Simulation summary

Within r²SCAN+rVV10, Cs2TlCd2Cl7 (space group I4/mmm) is found to have a nearest-neighbour Cd–Cl distance of 2.57 Å, a nearest-neighbour Cs–Cl distance of 3.44 Å and a nearest-neighbour Tl–Cl distance of 3.56 Å. Within r²SCAN, AlFe₄Ti (space group F4̄3m, no. 216) is found to have a minimum Fe–Fe interatomic distance of 2.37 Å, a nearest-neighbour Fe–Al distance of 2.79 Å and a nearest-neighbour Ti–Fe distance of 2.80 Å.